Calculated properties

## SrMg3S4 (#65)
mBJ results
directional harmonic mean hole mass ⟨1/m_h*⟩⁻¹: 0.694 mₑ

## AlBN2 (#160), -0.75% uniaxial strain along [0001]
HSE06 results
calculated lowest direct band-gap energy E_dir: 5.248 eV

## Ba2IrCu (#160)
PBEsol results
DOS within ~0.2 eV of E_F: 0.469 states/eV per atom

## BaHfBi2O8 (#12)
r²SCAN results
remark: doubtful
directional harmonic mean hole mass ⟨1/m_h*⟩⁻¹: 2.371 mₑ

## Mn3FeNi2 (#123), -3% biaxial strain in the (110) plane
SevenNet-l3i5 (machine-learned potential) results
remark: doubtful: it relaxed to a cell whose proportions differ from the given one's by over 8%
strain energy: 28.73 meV/atom
mean in-plane stress σ_∥ (positive = tensile): -13.54 GPa

## GaAlNP (#160), -0.5% biaxial strain in the (0001) plane
r²SCAN results
strain energy: 0.661 meV/atom
mean in-plane stress σ_∥ (positive = tensile): -1.194 GPa

## CaLaNi2Si4 (Amm2), +1% biaxial strain in the (100) plane
SevenNet-l3i5 (machine-learned potential) results
strain energy: 1.677 meV/atom
mean in-plane stress σ_∥ (positive = tensile): 1.508 GPa

## MgCd5Te6 (#6)
r²SCAN+rVV10 results
remark: doubtful: it includes the strain energy of another functional's geometry
formation energy referenced to the R3m phases of MgTe and CdTe: 1.043 meV/atom

## ordered Sn0.5Si0.5O2 (#65), at 10 GPa
r²SCAN results
remark: without LO-TO splitting
highest Γ-point phonon frequency: 908 cm⁻¹

## Ti2MoNi (#225)
LAK results
atomic volume: 15.1 Å³ per atom

## HfRhCuSn (#216)
SevenNet-0 (machine-learned potential) results
C11: 148.6 GPa
C12: 165.7 GPa
C44: 26.52 GPa

## InAlO3 (#160), +1.5% uniaxial strain along [11-20], other dimensions held
HSE06 results
calculated lowest direct band-gap energy E_dir: 4.023 eV